Computed values

Task: estimate the r²SCAN result for NiCu4 in P42/m (at 8 GPa).
Answer: N(E) within ~0.4 eV of EF 0.441 states/eV per atom

Task: estimate the LDA result for orthorhombic ordered Mg0.5Zn0.5InSn in Ibam.
Answer: N(E) within ~0.4 eV of EF 0.398 states/eV per atom